Simulation summary

compound & space group & system & functional & remark & lowest phonon resonance frequency (sharp or broad resonance) in the scattering phase shifts [THz] \\
\hline
MgO & Fm-3m & B on Mg's site, charge +1, B relaxed off the site & PBEsol (partly with r2SCAN force constants) + T-matrix & not checked against measurements; the defect's scattering is probably a little low; a charged defect's resonance can depend on the cell's size & 6.3 \\
wurtzite gallium nitride & P6$_3$mc & Pb$_{\mathrm{Ga}}$ center, net charge +1 e & PBEsol (partly with r2SCAN force constants) + T-matrix & not checked against measurements; the defect's scattering is probably a little low; a charged defect's resonance can depend on the cell's size; from a small supercell, whose images affect the defect strongly & 2.8 \\
4H-silicon carbide & - & N$_{\mathrm{i}}$ center, 4H polytype, charge state -1 & PBEsol (partly with r2SCAN force constants) + T-matrix & not checked against measurements; the defect's scattering is probably a little low; a charged defect's resonance can depend on the cell's size; from a small supercell, whose images affect the defect strongly & 3.8 \\
β-silicon nitride & P6$_3$/m & Ge$_{\mathrm{Si}}$ center, charge state -2, Ge relaxed off-center, resembling an interstitial–vacancy pair & r2SCAN + T-matrix & not checked against measurements; the defect's scattering is probably a little low; a charged defect's resonance can depend on the cell's size; this method makes the pure crystal's conductivity far too high & 4.1 \\
wurtzite AlN & P63mc & Ca on Al's site, charge -1 & PBEsol (partly with r2SCAN force constants) + T-matrix & not checked against measurements; the defect's scattering is probably a little low; a charged defect's resonance can depend on the cell's size & 4.5 \\
zinc-blende aluminum antimonide & - & H$_{\mathrm{i}}$ center, net charge -1 e & r2SCAN + T-matrix & not checked against measurements; the defect's scattering is probably a little low; a charged defect's resonance can depend on the cell's size & 1.8 \\
ZnInGaO$_4$ (indium gallium zinc oxide) & R3m & As$_{\mathrm{Zn}}$ center, modeled as ordered, charge state q = +3 & r2SCAN + T-matrix & not checked against measurements; the defect's scattering is probably a little low; a charged defect's resonance can depend on the cell's size; the real, disordered material conducts heat much less well & 2.2 \\
zinc-blende gallium arsenide & - & O$_{\mathrm{i}}$ center, net charge -2 e & PBEsol (partly with r2SCAN force constants) + T-matrix & not checked against measurements; the defect's scattering is probably a little low; a charged defect's resonance can depend on the cell's size & 2.4 \\
c-silicon & - & Ni$_{\mathrm{Si}}$ center, q = -1, spin S = 1/2 & HSE06 (partly with r2SCAN force constants) + T-matrix & not checked against measurements; leaves out scattering by the defect's spin or reorientation; rough, as its electronic state depends on the k-points & 1.3 \\
zinc-blende GeSi & F-43m & V on Ge's site, ordered model, charge -1, 2 unpaired electrons & PBEsol (partly with r2SCAN force constants) + T-matrix & not checked against measurements; leaves out scattering by the defect's spin or reorientation; from a small supercell, whose images affect the defect strongly; the real, disordered material conducts heat much less well & 2.7 \\
zinc-blende boron phosphide & - & Mg$_{\mathrm{B}}$ center, net charge -1 e & r2SCAN + T-matrix & not checked against measurements & 4.5 \\
rutile tin dioxide & - & Mg$_{\mathrm{Sn}}$ center, net charge -2 e & HSE06 (partly with r2SCAN force constants) + T-matrix & not checked against measurements; the defect's scattering is probably a little low; a charged defect's resonance can depend on the cell's size & 4.7 \\
zinc-blende ZnSe & - & B on Zn's site, charge +1 & HSE06 (partly with r2SCAN force constants) + T-matrix & not checked against measurements; the defect's scattering is probably a little low; a charged defect's resonance can depend on the cell's size & 3.1 \\
β-Ga2O3 & C2/m & C on O's site, threefold (two tetrahedral Ga neighbors) O site, charge +4, C relaxed off the site, like an interstitial beside a vacancy & r2SCAN + T-matrix & not checked against measurements; the defect's scattering is probably a little low; a charged defect's resonance can depend on the cell's size; rough, as a distortion around the defect is nearly unstable & 2.0 \\
cubic indium(III) oxide & - & Mo$_{\mathrm{In}}$ center, C2 site of the In sublattice, net charge +3 & HSE06 (partly with r2SCAN force constants) + T-matrix & not checked against measurements; the defect's scattering is probably a little low; a charged defect's resonance can depend on the cell's size & 2.7 \\
zinc-blende aluminum arsenide & - & B$_{\mathrm{Al}}$ center, charge-neutral & HSE06 (partly with r2SCAN force constants) + T-matrix & not checked against measurements & 4.5 \\
wurtzite ZnO & P63mc & interstitial Ni, charge +2, 2 unpaired electrons & PBEsol (partly with r2SCAN force constants) + T-matrix & not checked against measurements; the defect's scattering is probably a little low; a charged defect's resonance can depend on the cell's size; leaves out scattering by the defect's spin or reorientation & 2.2 \\
monoclinic hafnia & - & As$_{\mathrm{O}}$ center, net defect charge -1, arsenic shifted from the triply coordinated oxygen position on relaxation & PBEsol (partly with r2SCAN force constants) + T-matrix & not checked against measurements; the defect's scattering is probably a little low; a charged defect's resonance can depend on the cell's size; the host's anharmonic force constants fit less well than usual & 2.2 \\
BN & F-43m & Mo on B's site, charge +1, 2 unpaired electrons & PBEsol (partly with r2SCAN force constants) + T-matrix & not checked against measurements; the defect's scattering is probably a little low; a charged defect's resonance can depend on the cell's size; leaves out scattering by the defect's spin or reorientation; from a small supercell, whose images affect the defect strongly & 4.3 \\
cubic boron arsenide & - & F$_{\mathrm{As}}$ center, neutral charge state, relaxed off-site F configuration & HSE06 (partly with r2SCAN force constants) + T-matrix & not checked against measurements; from a small supercell, whose images affect the defect strongly & 3.3 \\